Computed values

[ωB97M-V//ωB97X-D3(BJ)] gaseous TeMe(NHtBu), name: (tert-butylamido)(methyl)tellurium: proportion of Te 5p character in the vertically ionised molecular orbital = 92 %, hole-orbital RMS radius (vertical ionisation) = 1.7 Å
[ωB97M-V//ωB97X-D3(BJ)] gaseous TeMe(NiPr2), name: (diisopropylamido)(methyl)tellurium: proportion of Te 5p character in the vertically ionised molecular orbital = 93 %, hole-orbital RMS radius (vertical ionisation) = 1.7 Å